First-principles data

[HSE] rhombohedral Cu₇In₆(101̄1) surface in R3̄m, 4.4 Å film: electronic DOS in a window of about ±0.2 eV centered on the Fermi energy = 0.411 states/eV per atom